{"formula": "(100)-oriented InMnF₃ surface", "sg": "Ama2, orthorhombic", "case": "film thickness 8.1 Å", "xc": "optB88-vdW", "remark": "not the ground state", "electron affinity (EA) [eV]": 3.07}
{"formula": "(100)-oriented Sc₂Ga₃AlN₆ surface", "sg": "C2/m, monoclinic", "case": "film thickness 4.5 Å", "xc": "r2SCAN+SOC", "electron affinity (EA) [eV]": 2.77}
{"formula": "AgCuAl2Te4", "sg": "I-42m", "case": "(100) surface, 12.1 Å film", "xc": "r2SCAN", "electron affinity (EA) [eV]": 4.32}
{"formula": "monoclinic GaTe", "case": "isolated sheet, 2-layer", "xc": "PBEsol+D3", "electron affinity (EA) [eV]": 3.66}
{"formula": "Ga2SeS", "sg": "R3m", "case": "sheet, 1 layer", "xc": "rSCAN", "remark": "doubtful", "electron affinity (EA) [eV]": 3.55}
{"formula": "Bi₂STeI₂", "sg": "Pm, monoclinic", "case": "isolated sheet, 3-layer", "xc": "rVV10", "remark": "doubtful", "electron affinity (EA) [eV]": 5.62}
{"formula": "MgCdZnTe₃", "case": "slab cut parallel to the (010) plane, approximately 9 Å thick, indexed in the ordered unit cell, with S on the outermost Te sites", "xc": "r2SCAN", "electron affinity (EA) [eV]": 3.87}
{"formula": "(100)-oriented ordered AlP₀.₅As₀.₅ surface", "sg": "Pmn2₁, orthorhombic", "case": "film thickness 3.9 Å", "xc": "PBEsol+D3(BJ)", "electron affinity (EA) [eV]": 3.61}
{"formula": "CdAs2", "sg": "P41212", "case": "(001) surface, 10.3 Å film", "xc": "LDA", "electron affinity (EA) [eV]": 3.81}
{"formula": "orthorhombic CsMnO4", "sg": "Pnma", "case": "(001) surface, 4.0 Å film", "xc": "PBEsol", "electron affinity (EA) [eV]": 4.98}
{"formula": "Hf₂TiSe₆", "case": "isolated sheet", "xc": "HSE06", "electron affinity (EA) [eV]": 5.01}
{"formula": "(100)-oriented ordered In₀.₂Al₀.₈N surface", "sg": "I4̄, tetragonal", "case": "film thickness 10.6 Å", "xc": "HISS", "electron affinity (EA) [eV]": 4.43}